Relaxed structures from a DFT study of these cases:
- a Si dangling bond (backed by two N and one O) with Sb in place of the Si near the interface of Si4O5N2 on Si(001)
- a Si dangling bond (backed by two N and one O) near the interface of Si4O5N2 on Si(001)

They can include metastable forms and reference structures, such as a clean host or a free molecule. Learned potentials proposed many of the starting structures, and made any amorphous part.

A periodic cell (H5N22O54SbSi153, charge -2), relaxed in r2SCAN:
235
Lattice="11.5491 0 0 0 11.5491 0 -0.5436 -0.5228 28.8671" pbc="T T T"
O 10.892 7.242 0.165
O 0.396 11.325 0.302
O 3.303 11.298 0.353
Si 10.301 11.399 0.509
Si 9.288 3.815 0.583
O 5.156 5.985 0.627
Si 2.185 3.551 0.692
Si 4.556 7.485 0.688
Si 4.936 11.191 0.704
Si 5.189 3.263 0.867
Si 9.45 7.412 1.008
Si 2.258 7.559 1.041
Si 1.839 11.331 1.138
Si 9.551 1.766 1.819
O 5.537 8.036 1.867
Si 9.535 9.555 1.954
Si 5.471 5.207 2.08
Si 1.771 5.507 2.053
Si 5.479 1.428 2.158
Si 1.825 1.81 2.246
Si 9.364 5.49 2.241
Si 5.509 9.617 2.347
Si 1.804 9.402 2.395
Si 7.577 1.712 3.27
Si 11.34 1.848 3.418
Si 11.382 5.55 3.445
Si 7.386 5.592 3.441
Si 7.611 9.633 3.401
Si 3.634 5.544 3.525
Si 11.317 9.442 3.517
Si 3.687 1.713 3.641
Si 3.661 9.541 3.775
Si 7.495 7.6 4.722
Si 7.579 -0.075 4.822
Si 7.485 3.637 4.751
Si 11.337 7.492 4.825
Si 11.348 11.438 4.787
Si 3.685 3.673 4.929
Si 11.363 3.692 4.869
Si 3.676 7.492 4.899
Si 3.628 11.441 5.062
Si 9.467 -0.108 6.201
Si 1.731 3.682 6.244
Si 5.632 3.676 6.225
Si 9.403 3.698 6.174
Si 1.715 7.531 6.2
Si 9.397 7.532 6.155
Si 5.63 7.555 6.189
Si 5.65 11.43 6.218
Si 1.653 -0.114 6.256
Si 9.413 5.63 7.546
Si 1.699 9.479 7.534
Si 5.605 9.489 7.541
Si 9.434 9.483 7.516
Si 1.712 1.782 7.614
Si 5.615 1.77 7.592
Si 9.445 1.794 7.575
Si 1.731 5.627 7.582
Si 5.635 5.631 7.554
Si 3.67 1.764 8.918
Si 7.524 1.772 8.94
Si 3.687 5.649 8.916
Si 7.523 5.645 8.947
Si 11.348 5.641 8.929
Si 3.642 9.513 8.863
Si 7.519 9.508 8.901
Si 11.353 9.5 8.903
Si 11.356 1.789 8.961
Si 3.653 7.62 10.245
Si 3.656 -0.154 10.279
Si -0.178 -0.146 10.313
Si 7.507 -0.145 10.313
Si -0.176 3.711 10.293
Si 3.68 3.693 10.254
Si 7.511 3.698 10.268
Si -0.173 7.603 10.265
Si 7.512 7.606 10.268
Si 1.771 3.681 11.629
Si 5.59 3.707 11.623
Si 9.43 3.67 11.6
Si 1.751 7.594 11.645
Si 5.569 7.684 11.602
Si 9.452 7.654 11.593
Si 1.767 -0.147 11.681
Si 5.556 -0.134 11.662
Si 9.442 -0.133 11.662
Si 5.508 5.719 12.839
Si 9.45 5.666 12.785
Si 1.767 5.622 12.942
Si 1.766 1.781 13.049
Si 5.559 1.788 13.017
Si 9.438 1.781 13.025
Si 1.807 9.494 13.077
Si 5.615 9.548 13.104
Si 9.45 9.526 13.058
Si 7.497 5.815 14.005
Si -0.237 5.529 14.161
Si 3.683 5.676 14.333
Si -0.181 1.731 14.391
Si 7.49 1.754 14.365
Si -0.155 9.488 14.392
Si 3.681 1.851 14.452
Si 3.718 9.492 14.525
Si 7.566 9.651 14.497
Si 7.317 3.903 15.242
Si -0.132 7.425 15.491
Si 7.518 7.572 15.568
Si -0.291 3.693 15.669
Si -0.137 -0.172 15.819
Si 3.773 -0.069 15.811
Si 3.6 3.824 15.814
Si 3.732 7.503 15.865
Si 7.668 0.003 16.023
Si 9.094 3.908 16.658
Si 9.485 7.113 16.735
Si 5.649 4.459 16.808
Si 5.779 6.814 16.94
Si 1.669 6.937 16.901
Si 1.805 0.23 17.042
H 1.774 1.725 17.009
Si 1.576 4.435 16.965
Si 5.646 -0.004 17.277
N 9.313 5.455 17.38
Si 9.73 0.024 17.485
O 8.393 2.732 17.629
O 1.385 7.903 18.213
O 5.394 10.139 18.163
N 5.762 1.357 18.349
O 6.207 3.981 18.302
O 1.36 3.758 18.417
N 9.768 7.673 18.366
O 9.506 10.277 18.442
Si 7.007 2.576 18.505
O 6.299 7.011 18.492
O 10.302 1.148 18.566
Si 9.713 6.049 18.915
Si 1.923 0.028 19.395
Si 9.42 8.971 19.388
O 11.142 5.553 19.453
O 3.454 8.725 19.528
Si 4.469 10.004 19.509
N 3.633 -0.041 19.647
Si 4.533 1.511 19.71
N 3.555 2.812 19.706
Si 1.843 8.434 19.669
Si 1.962 3.122 19.808
Si 7.161 7.087 19.865
N 1.116 1.514 19.989
O 7.625 2.295 19.969
N 7.842 8.679 19.993
Si 10.954 1.358 20.065
N 8.507 5.955 20.103
N 1.238 10.048 20.058
O 1.388 7.171 20.669
O 10.414 9.057 20.722
O 7.656 -0.309 20.801
Si 0.501 5.74 20.784
O 5.475 9.735 20.765
O 10.655 0.031 20.946
O 10.256 2.551 20.925
O 1.417 4.374 20.871
H 6.172 6.877 20.923
Si 7.156 1.224 21.104
Si 7.081 9.758 21.053
N 5.489 1.324 21.157
Si -0.061 10.219 21.172
Si 9.048 5.665 21.703
N 10.787 5.882 22.02
Si 9.304 2.7 22.247
O 8.661 4.177 22.197
O 8.064 1.667 22.374
Sb 4.525 0.18 22.538
O 8.11 6.682 22.561
O 7.343 9.248 22.587
O 0.548 10.323 22.692
Si 7.232 7.803 23.313
O 5.634 7.442 23.383
O 10.156 2.483 23.601
H 1.365 4.83 23.706
Si 10.965 6.143 23.713
O 4.065 1.738 23.788
O 10.77 7.726 24.082
Si 0.955 10.85 24.196
H 7.042 4.369 24.306
N 0.861 5.449 24.33
O 3.214 8.079 24.38
O 2.429 -0.115 24.527
O 9.653 5.511 24.462
O -0.035 0.502 24.612
Si 4.699 7.493 24.708
Si 10.443 1.652 24.946
N 7.824 7.723 24.926
Si 3.521 0.977 25.091
N 7.099 4.915 25.156
N 0.841 9.447 25.17
Si 8.376 6.051 25.307
O 4.597 5.992 25.363
Si 10.869 8.72 25.361
O 9.755 9.888 25.452
O 9.155 0.907 25.6
Si 2.18 8.492 25.588
O 4.755 0.129 25.72
N 5.367 8.575 25.866
O 10.989 2.721 26.02
Si 1.341 5.537 25.985
Si 7.049 8.795 26.055
N 7.245 10.522 26.078
O 2.938 1.954 26.24
Si 5.723 5.101 26.16
O 1.793 7.065 26.259
Si 8.873 11.001 26.255
O 2.486 4.489 26.446
O 10.841 7.878 26.737
O 2.956 9.356 26.705
Si 5.919 -0.152 26.796
N 5.087 3.634 26.814
N 8.849 6.101 26.94
N -0.014 5.223 27.007
Si 3.384 3.288 27.068
Si 4.447 9.047 27.226
O 6.483 1.246 27.399
Si -0.402 3.584 27.365
O 6.277 5.992 27.413
Si 10.432 6.466 27.428
O 7.46 8.332 27.564
O 9.228 11.012 27.843
Si 7.612 6.743 27.949
Si 6.064 2.726 27.964
N 5.146 10.419 28.014
O 0.726 2.828 28.227
O 4.342 7.804 28.234
O 9.884 3.573 28.342
O 7.425 3.43 28.484
H 1.194 7.284 28.554
N 3.185 3 28.784

A periodic cell (H5N22O54SbSi153, charge -1, net moment 1 μB), relaxed in r2SCAN:
235
Lattice="11.5491 0 0 0 11.5491 0 -0.5436 -0.5228 28.8671" pbc="T T T"
O 10.89 7.244 0.167
O 0.386 11.33 0.319
O 3.3 11.302 0.361
Si 10.29 11.4 0.508
Si 9.287 3.82 0.583
O 5.155 5.988 0.629
Si 2.182 3.55 0.687
Si 4.556 7.488 0.69
Si 4.934 11.192 0.7
Si 5.189 3.265 0.863
Si 9.447 7.412 1.003
Si 2.255 7.562 1.038
Si 1.834 11.333 1.143
Si 9.549 1.77 1.822
O 5.529 8.034 1.88
Si 1.77 5.509 2.05
Si 9.531 9.552 1.954
Si 5.468 5.21 2.08
Si 5.477 1.431 2.16
Si 1.823 1.812 2.249
Si 9.362 5.494 2.243
Si 5.504 9.618 2.349
Si 1.801 9.402 2.396
Si 7.575 1.71 3.277
Si 11.338 1.851 3.422
Si 11.382 5.549 3.446
Si 7.384 5.593 3.442
Si 7.606 9.634 3.403
Si 3.631 5.546 3.525
Si 11.314 9.443 3.516
Si 3.685 1.713 3.644
Si 3.656 9.543 3.778
Si 7.491 7.601 4.72
Si 7.574 -0.076 4.824
Si 7.489 3.638 4.75
Si 11.337 7.493 4.821
Si 11.345 11.439 4.785
Si 3.685 3.674 4.929
Si 11.364 3.694 4.871
Si 3.677 7.492 4.897
Si 3.624 11.442 5.064
Si 9.396 7.532 6.15
Si 9.466 -0.107 6.2
Si 1.732 3.681 6.245
Si 5.633 3.671 6.222
Si 9.404 3.698 6.176
Si 1.715 7.53 6.197
Si 5.628 7.554 6.189
Si 5.646 11.429 6.219
Si 1.648 -0.111 6.256
Si 9.411 5.631 7.548
Si 1.697 9.48 7.532
Si 5.605 9.488 7.542
Si 9.435 9.482 7.517
Si 1.711 1.782 7.616
Si 5.616 1.768 7.593
Si 9.446 1.793 7.577
Si 1.733 5.628 7.583
Si 5.641 5.629 7.555
Si 3.671 1.763 8.917
Si 7.524 1.771 8.942
Si 3.69 5.646 8.913
Si 11.347 5.641 8.928
Si 3.641 9.512 8.858
Si 7.519 9.505 8.9
Si 11.353 9.498 8.902
Si 11.357 1.79 8.962
Si 7.525 5.643 8.95
Si 3.655 7.62 10.239
Si 3.658 -0.156 10.275
Si -0.175 -0.149 10.311
Si 7.51 -0.147 10.311
Si -0.177 3.71 10.292
Si 3.682 3.691 10.252
Si 7.513 3.695 10.271
Si -0.172 7.602 10.265
Si 7.513 7.605 10.268
Si 1.772 3.681 11.627
Si 5.591 3.705 11.624
Si 9.432 3.668 11.604
Si 1.753 7.591 11.645
Si 5.568 7.684 11.602
Si 9.452 7.652 11.594
Si 1.77 -0.149 11.68
Si 5.558 -0.136 11.66
Si 9.445 -0.135 11.661
Si 5.508 5.718 12.838
Si 9.451 5.664 12.787
Si 1.768 5.62 12.941
Si 1.767 1.779 13.046
Si 5.562 1.786 13.016
Si 9.442 1.778 13.028
Si 1.809 9.491 13.077
Si 5.617 9.546 13.103
Si 9.453 9.525 13.057
Si 7.497 5.816 14.002
Si -0.235 5.526 14.16
Si 3.684 5.674 14.33
Si -0.176 1.728 14.392
Si 3.682 1.849 14.448
Si 7.492 1.752 14.364
Si -0.152 9.485 14.392
Si 3.721 9.491 14.523
Si 7.568 9.65 14.494
Si 7.318 3.903 15.238
Si -0.129 7.422 15.49
Si 7.521 7.571 15.566
Si -0.29 3.69 15.669
Si -0.131 -0.176 15.821
Si 3.775 -0.07 15.809
Si 3.6 3.823 15.811
Si 3.734 7.501 15.862
Si 7.67 0.003 16.026
Si 9.094 3.907 16.657
Si 9.488 7.11 16.737
Si 5.649 4.458 16.803
Si 5.781 6.816 16.939
Si 1.671 6.937 16.902
Si 1.81 0.228 17.045
H 1.78 1.724 17.001
Si 1.578 4.432 16.967
Si 5.646 -0.006 17.28
N 9.314 5.453 17.378
Si 9.733 0.022 17.486
O 8.39 2.728 17.621
O 1.389 7.903 18.211
O 5.386 10.138 18.163
O 6.205 3.979 18.296
N 5.761 1.354 18.352
O 1.365 3.753 18.415
N 9.772 7.67 18.364
O 9.505 10.274 18.438
Si 7.005 2.575 18.501
O 6.302 7.007 18.489
O 10.305 1.149 18.562
Si 9.716 6.046 18.915
Si 1.924 0.026 19.399
Si 9.423 8.969 19.387
O 11.144 5.55 19.451
O 3.455 8.724 19.532
Si 4.468 10.003 19.515
N 3.634 -0.042 19.667
Si 4.534 1.509 19.713
N 3.558 2.81 19.713
Si 1.844 8.432 19.671
Si 1.964 3.121 19.811
Si 7.162 7.084 19.864
N 1.117 1.513 19.99
O 7.624 2.299 19.965
N 7.843 8.677 19.989
Si 10.954 1.358 20.065
N 8.508 5.953 20.101
N 1.238 10.046 20.058
O 1.388 7.169 20.667
O 10.414 9.055 20.721
O 7.656 -0.309 20.799
Si 0.502 5.739 20.784
O 5.478 9.738 20.768
O 10.652 0.03 20.941
O 10.255 2.551 20.923
O 1.417 4.372 20.87
H 6.169 6.875 20.92
Si 7.086 9.754 21.049
Si 7.163 1.226 21.098
N 5.493 1.323 21.164
Si -0.062 10.219 21.172
Si 9.049 5.666 21.703
N 10.788 5.883 22.019
Si 9.307 2.702 22.247
O 8.662 4.178 22.198
O 8.066 1.667 22.372
Sb 4.537 0.188 22.547
O 8.11 6.685 22.558
O 7.34 9.252 22.587
O 0.549 10.331 22.69
Si 7.232 7.805 23.312
O 5.633 7.446 23.383
O 10.158 2.482 23.599
H 1.372 4.84 23.705
Si 10.966 6.145 23.713
O 4.073 1.736 23.788
O 10.769 7.727 24.082
Si 0.95 10.852 24.197
H 7.041 4.369 24.308
N 0.861 5.451 24.331
O 3.213 8.083 24.38
O 2.428 -0.11 24.515
O 9.654 5.512 24.462
O -0.035 0.504 24.621
Si 4.698 7.494 24.706
Si 10.44 1.654 24.947
N 7.823 7.724 24.926
Si 3.518 0.977 25.091
N 7.099 4.915 25.157
N 0.84 9.45 25.172
Si 8.376 6.051 25.305
O 4.595 5.994 25.363
Si 10.868 8.721 25.362
O 9.753 9.888 25.454
O 9.15 0.909 25.6
Si 2.178 8.493 25.588
O 4.757 0.125 25.71
N 5.367 8.575 25.867
O 10.978 2.726 26.023
Si 1.341 5.54 25.984
Si 7.048 8.795 26.054
N 7.243 10.522 26.076
O 2.939 1.953 26.24
Si 5.722 5.104 26.157
O 1.795 7.066 26.262
Si 8.871 11.002 26.253
O 2.484 4.49 26.448
O 10.841 7.88 26.739
O 2.954 9.357 26.708
Si 5.918 -0.152 26.792
N 5.085 3.636 26.814
N 8.848 6.101 26.941
N -0.013 5.225 27.01
Si 3.384 3.29 27.066
Si 4.446 9.049 27.225
O 6.477 1.247 27.398
Si -0.405 3.588 27.365
O 6.273 5.991 27.415
Si 10.431 6.468 27.427
O 7.459 8.333 27.565
O 9.223 11.016 27.844
Si 7.609 6.743 27.945
Si 6.064 2.729 27.959
N 5.143 10.424 28.012
O 0.722 2.824 28.227
O 4.346 7.812 28.243
O 9.889 3.582 28.355
O 7.425 3.429 28.488
H 1.191 7.283 28.551
N 3.183 3 28.785

A periodic cell (H5N22O54SbSi153, charge +2), relaxed in r2SCAN:
235
Lattice="11.5491 0 0 0 11.5491 0 -0.5436 -0.5228 28.8671" pbc="T T T"
O 10.917 7.265 0.166
O 0.4 11.336 0.344
O 3.312 11.314 0.377
Si 10.302 11.407 0.506
Si 9.299 3.826 0.567
O 5.175 6 0.632
Si 2.183 3.554 0.68
Si 4.584 7.505 0.678
Si 4.955 11.228 0.66
Si 5.194 3.27 0.851
Si 9.472 7.42 0.996
Si 2.279 7.568 1.021
Si 1.848 11.34 1.148
Si 9.558 1.778 1.829
O 5.554 8.056 1.872
Si 9.541 9.556 1.965
Si 5.486 5.218 2.074
Si 1.784 5.52 2.057
Si 5.492 1.445 2.169
Si 9.385 5.5 2.239
Si 1.828 1.823 2.269
Si 5.528 9.637 2.337
Si 1.813 9.392 2.401
Si 7.589 1.713 3.281
Si 11.343 1.853 3.427
Si 11.397 5.548 3.443
Si 7.405 5.592 3.435
Si 7.62 9.643 3.41
Si 3.646 5.539 3.52
Si 11.325 9.453 3.516
Si 3.696 1.713 3.645
Si 3.669 9.547 3.767
Si 7.502 7.602 4.718
Si 7.586 -0.073 4.835
Si 7.5 3.643 4.753
Si 11.354 7.494 4.823
Si 11.357 11.437 4.8
Si 3.694 3.675 4.938
Si 11.373 3.698 4.88
Si 3.696 7.488 4.895
Si 3.638 11.432 5.073
Si 9.405 7.535 6.143
Si 9.472 -0.104 6.207
Si 1.742 3.679 6.247
Si 5.644 3.669 6.222
Si 9.413 3.698 6.176
Si 1.73 7.532 6.193
Si 5.641 7.553 6.188
Si 5.659 11.427 6.228
Si 1.658 -0.112 6.264
Si 9.42 5.631 7.541
Si 1.713 9.472 7.541
Si 5.615 9.482 7.549
Si 9.445 9.479 7.513
Si 1.721 1.782 7.623
Si 5.621 1.769 7.599
Si 9.455 1.796 7.58
Si 1.741 5.626 7.582
Si 5.64 5.625 7.554
Si 3.677 1.76 8.923
Si 7.533 1.767 8.939
Si 3.695 5.643 8.913
Si 7.531 5.641 8.94
Si 11.351 5.642 8.922
Si 3.652 9.505 8.868
Si 7.533 9.5 8.9
Si 11.354 9.495 8.9
Si 11.36 1.786 8.961
Si 3.659 7.605 10.243
Si -0.172 -0.153 10.303
Si 3.66 -0.158 10.279
Si 7.52 -0.149 10.304
Si -0.174 3.708 10.286
Si 3.678 3.69 10.254
Si 7.516 3.695 10.261
Si -0.171 7.594 10.26
Si 7.525 7.594 10.26
Si 1.767 3.678 11.63
Si 5.596 3.703 11.616
Si 9.432 3.662 11.6
Si 1.748 7.583 11.642
Si 9.456 7.634 11.602
Si 5.583 7.678 11.595
Si 1.762 -0.156 11.678
Si 5.567 -0.145 11.652
Si 9.45 -0.14 11.659
Si 9.466 5.643 12.803
Si 5.526 5.714 12.825
Si 1.758 5.615 12.941
Si 1.749 1.771 13.042
Si 5.563 1.78 12.999
Si 9.439 1.773 13.025
Si 9.446 9.516 13.048
Si 1.803 9.481 13.068
Si 5.616 9.54 13.09
Si 7.509 5.802 14.024
Si -0.229 5.491 14.205
Si 3.694 5.697 14.3
Si -0.192 1.726 14.412
Si 7.484 1.742 14.368
Si 3.675 1.834 14.425
Si -0.164 9.461 14.382
Si 3.716 9.479 14.506
Si 7.559 9.64 14.492
Si 7.312 3.883 15.254
Si -0.138 7.407 15.499
Si 7.521 7.572 15.571
Si -0.28 3.659 15.746
Si 3.613 3.829 15.731
Si -0.185 -0.204 15.8
Si 3.746 -0.086 15.79
Si 3.739 7.504 15.855
Si 7.632 -0.008 16.028
Si 9.069 3.897 16.709
Si 5.629 4.469 16.798
Si 9.481 7.115 16.77
Si 5.779 6.825 16.949
Si 1.674 6.934 16.893
Si 1.761 0.201 17
H 1.745 1.7 17
Si 1.657 4.436 16.969
Si 5.595 -0.029 17.281
N 9.286 5.455 17.386
Si 9.681 -0.023 17.488
O 8.334 2.774 17.716
O 1.371 7.882 18.202
O 5.357 10.147 18.205
N 5.67 1.38 18.338
O 6.091 3.976 18.324
O 1.798 3.77 18.446
N 9.754 7.657 18.403
O 10.229 1.128 18.543
O 6.291 7 18.496
O 9.455 10.246 18.453
Si 6.939 2.603 18.561
Si 9.687 6.027 18.937
Si 1.841 -0.025 19.335
O 11.123 5.478 19.433
Si 9.378 8.954 19.429
O 3.416 8.702 19.544
N 3.561 -0.057 19.629
Si 4.43 9.975 19.556
Si 4.555 1.412 19.701
Si 1.807 8.402 19.669
N 1.035 1.51 19.92
Si 1.892 3.087 19.909
Si 7.13 7.069 19.892
Si 10.862 1.337 20.049
O 7.462 2.278 20.043
N 7.795 8.669 20.028
N 1.186 10.021 20.036
N 8.477 5.929 20.114
N 3.479 2.619 20.31
O 1.35 7.129 20.651
O 7.583 -0.311 20.831
Si 0.443 5.721 20.791
O 10.379 9.045 20.755
O 5.408 9.73 20.819
O 10.62 0.013 20.936
O 10.152 2.519 20.903
O 1.327 4.317 20.911
H 6.125 6.836 20.928
Si 7.015 9.747 21.09
N 5.376 1.205 21.231
Si 7.056 1.189 21.202
Si -0.09 10.207 21.185
Si 9.016 5.652 21.723
N 10.756 5.874 22.017
Sb 3.536 1.315 22.116
O 8.624 4.167 22.224
Si 9.247 2.681 22.267
O 7.981 1.673 22.436
O 8.102 6.703 22.551
O 7.298 9.265 22.625
O 0.578 10.362 22.673
Si 7.227 7.806 23.331
O 5.642 7.408 23.39
O 10.162 2.443 23.571
H 1.308 4.764 23.715
Si 10.964 6.149 23.712
O 4.031 2.038 23.897
O 10.804 7.734 24.073
Si 1.012 10.87 24.183
H 7.053 4.365 24.333
N 0.861 5.445 24.315
O 2.521 -0.073 24.418
O 3.234 8.081 24.366
O 9.651 5.521 24.456
O 0.049 0.536 24.62
Si 4.711 7.489 24.71
Si 10.483 1.654 24.938
N 7.84 7.727 24.934
Si 3.589 1 25.078
N 0.885 9.466 25.149
N 7.106 4.922 25.176
Si 8.384 6.057 25.317
Si 10.91 8.734 25.349
O 4.594 6.002 25.393
O 9.797 9.898 25.443
O 4.886 0.162 25.551
O 9.206 0.907 25.605
Si 2.203 8.482 25.573
N 5.386 8.588 25.855
O 11.016 2.752 25.991
Si 1.354 5.524 25.967
Si 7.069 8.801 26.056
N 7.286 10.524 26.069
Si 5.729 5.114 26.173
O 1.822 7.049 26.241
Si 8.912 11.001 26.247
O 3.013 1.854 26.328
O 2.469 4.423 26.4
Si 5.958 -0.129 26.732
O 10.881 7.891 26.727
O 2.964 9.355 26.697
N 5.088 3.644 26.822
N 8.87 6.118 26.948
N 0.008 5.232 27.015
Si 3.394 3.266 27.062
Si 4.462 9.067 27.202
Si -0.394 3.594 27.349
O 6.499 1.263 27.369
O 6.29 5.996 27.433
Si 10.458 6.485 27.422
O 7.464 8.345 27.575
O 9.251 11.013 27.845
Si 6.073 2.731 27.947
Si 7.626 6.755 27.947
N 5.128 10.48 27.956
O 0.716 2.822 28.233
O 9.884 3.568 28.323
O 4.379 7.853 28.251
O 7.417 3.437 28.511
H 1.212 7.295 28.537
N 3.184 3.015 28.796

A periodic cell (H5N22O54SbSi153), relaxed in r2SCAN:
235
Lattice="11.5491 0 0 0 11.5491 0 -0.5436 -0.5228 28.8671" pbc="T T T"
O 10.917 7.269 0.163
O 0.405 11.339 0.314
O 3.312 11.312 0.343
Si 10.31 11.403 0.512
Si 9.304 3.824 0.575
O 5.173 6.006 0.62
Si 2.185 3.56 0.692
Si 4.577 7.508 0.68
Si 4.95 11.221 0.666
Si 5.197 3.276 0.866
Si 9.476 7.426 1.008
Si 2.275 7.573 1.028
Si 1.853 11.342 1.136
Si 9.564 1.775 1.819
O 5.548 8.053 1.871
Si 1.783 5.523 2.046
Si 9.553 9.562 1.961
Si 5.485 5.226 2.07
Si 5.486 1.44 2.156
Si 1.835 1.817 2.249
Si 9.386 5.499 2.236
Si 5.528 9.642 2.322
Si 1.82 9.411 2.389
Si 7.586 1.715 3.272
Si 11.35 1.852 3.421
Si 7.402 5.6 3.432
Si 11.399 5.555 3.445
Si 7.621 9.644 3.398
Si 3.648 5.554 3.518
Si 11.336 9.448 3.517
Si 3.695 1.717 3.644
Si 3.679 9.556 3.761
Si 7.499 3.643 4.742
Si 7.502 7.606 4.713
Si 7.584 -0.071 4.822
Si 11.351 7.497 4.821
Si 11.359 11.442 4.786
Si 3.696 3.681 4.924
Si 11.377 3.697 4.868
Si 3.693 7.504 4.887
Si 3.635 11.444 5.063
Si 9.406 7.535 6.145
Si 9.476 -0.106 6.196
Si 1.743 3.682 6.242
Si 5.643 3.673 6.218
Si 9.414 3.7 6.169
Si 1.73 7.533 6.193
Si 5.64 7.555 6.186
Si 5.656 11.428 6.22
Si 1.66 -0.112 6.258
Si 9.417 5.631 7.542
Si 1.704 9.478 7.534
Si 5.614 9.485 7.545
Si 9.442 9.483 7.512
Si 1.719 1.783 7.615
Si 5.623 1.769 7.591
Si 9.453 1.795 7.572
Si 1.74 5.629 7.58
Si 5.647 5.629 7.552
Si 3.677 1.762 8.917
Si 7.533 1.768 8.938
Si 3.695 5.641 8.912
Si 7.531 5.638 8.946
Si 11.351 5.638 8.925
Si 3.646 9.506 8.862
Si 7.532 9.5 8.901
Si 11.355 9.494 8.902
Si 11.361 1.788 8.959
Si 3.657 7.61 10.242
Si -0.177 -0.152 10.308
Si 3.658 -0.159 10.275
Si 7.518 -0.15 10.308
Si -0.178 3.706 10.292
Si 3.682 3.687 10.255
Si 7.518 3.691 10.268
Si -0.176 7.596 10.265
Si 7.526 7.597 10.266
Si 1.769 3.675 11.629
Si 5.595 3.7 11.621
Si 9.431 3.661 11.608
Si 1.747 7.578 11.642
Si 9.456 7.629 11.609
Si 5.579 7.678 11.594
Si 1.764 -0.156 11.677
Si 5.562 -0.144 11.651
Si 9.448 -0.14 11.667
Si 9.464 5.641 12.816
Si 5.532 5.716 12.831
Si 1.757 5.61 12.949
Si 1.747 1.77 13.048
Si 5.562 1.774 13.005
Si 9.435 1.774 13.038
Si 1.799 9.48 13.068
Si 5.615 9.539 13.094
Si 9.444 9.513 13.057
Si 7.506 5.8 14.027
Si -0.229 5.487 14.208
Si 3.697 5.692 14.297
Si -0.191 1.727 14.414
Si 7.478 1.742 14.371
Si 3.675 1.833 14.425
Si -0.161 9.456 14.382
Si 3.713 9.475 14.506
Si 7.556 9.637 14.495
Si 7.316 3.882 15.265
Si -0.142 7.404 15.505
Si 7.521 7.568 15.581
Si 3.612 3.829 15.738
Si -0.189 -0.206 15.805
Si 3.746 -0.089 15.791
Si -0.285 3.655 15.76
Si 3.736 7.497 15.856
Si 7.631 -0.01 16.033
Si 9.07 3.896 16.708
Si 5.626 4.465 16.798
Si 9.479 7.114 16.767
Si 5.776 6.818 16.946
Si 1.674 6.926 16.888
Si 1.76 0.198 16.996
H 1.753 1.697 17.019
Si 1.654 4.431 16.966
Si 5.596 -0.033 17.276
N 9.283 5.455 17.394
Si 9.675 -0.026 17.48
O 8.335 2.775 17.731
O 1.376 7.871 18.208
O 5.356 10.148 18.215
N 5.67 1.376 18.345
O 6.083 3.973 18.335
N 9.758 7.656 18.41
O 10.226 1.122 18.548
O 1.802 3.776 18.456
O 6.281 6.998 18.504
O 9.457 10.249 18.465
Si 6.937 2.605 18.561
Si 9.688 6.025 18.934
Si 1.838 -0.028 19.326
O 11.12 5.472 19.444
Si 9.379 8.952 19.429
N 3.557 -0.059 19.64
O 3.415 8.701 19.559
Si 4.429 9.975 19.56
Si 4.555 1.409 19.7
Si 1.806 8.398 19.669
N 1.033 1.508 19.924
Si 1.891 3.086 19.91
Si 7.13 7.068 19.888
Si 10.86 1.333 20.046
O 7.455 2.281 20.05
N 7.795 8.668 20.03
N 1.183 10.018 20.036
N 8.479 5.929 20.117
N 3.476 2.613 20.319
O 1.349 7.127 20.66
O 7.582 -0.312 20.838
Si 0.443 5.718 20.795
O 10.376 9.045 20.763
O 5.407 9.729 20.825
O 10.621 0.013 20.943
O 10.15 2.514 20.906
O 1.327 4.314 20.921
H 6.133 6.835 20.934
Si 7.015 9.745 21.09
N 5.373 1.199 21.234
Si 7.052 1.188 21.203
Si -0.09 10.206 21.185
Si 9.016 5.652 21.723
N 10.755 5.872 22.022
Sb 3.528 1.302 22.111
O 8.626 4.166 22.225
Si 9.245 2.679 22.268
O 7.978 1.672 22.439
O 8.103 6.699 22.556
O 7.299 9.263 22.625
O 0.582 10.363 22.673
Si 7.228 7.805 23.333
O 5.643 7.407 23.389
O 10.159 2.44 23.573
H 1.314 4.775 23.71
Si 10.963 6.15 23.716
O 4.021 2.04 23.886
O 10.802 7.737 24.068
Si 1.014 10.871 24.185
H 7.059 4.363 24.335
N 0.86 5.447 24.315
O 2.521 -0.071 24.421
O 3.236 8.076 24.361
O 9.65 5.524 24.459
O 0.05 0.538 24.617
Si 4.713 7.487 24.713
Si 10.483 1.655 24.944
N 7.84 7.728 24.934
Si 3.591 1.007 25.078
N 0.886 9.463 25.144
N 7.107 4.925 25.175
Si 8.384 6.059 25.323
Si 10.909 8.734 25.348
O 4.599 5.999 25.39
O 9.799 9.901 25.439
O 4.892 0.171 25.54
O 9.208 0.904 25.604
Si 2.206 8.48 25.57
N 5.386 8.589 25.852
O 11.017 2.754 25.989
Si 1.355 5.521 25.97
Si 7.068 8.803 26.058
N 7.284 10.525 26.062
Si 5.731 5.111 26.179
O 1.824 7.048 26.235
O 3.014 1.863 26.321
Si 8.911 10.999 26.254
O 2.474 4.425 26.392
Si 5.955 -0.127 26.735
O 10.883 7.887 26.72
O 2.969 9.357 26.684
N 5.091 3.644 26.822
N 8.872 6.123 26.948
N 0.007 5.231 27.009
Si 3.395 3.27 27.076
Si 4.463 9.069 27.206
O 6.497 1.267 27.362
Si -0.389 3.592 27.357
O 6.296 6.003 27.426
Si 10.46 6.484 27.427
O 7.467 8.347 27.572
O 9.246 11.005 27.844
N 5.13 10.481 27.948
Si 6.074 2.732 27.962
Si 7.63 6.759 27.958
O 0.728 2.825 28.226
O 4.375 7.847 28.241
O 9.885 3.57 28.317
O 7.427 3.437 28.5
H 1.215 7.294 28.538
N 3.188 3.022 28.795
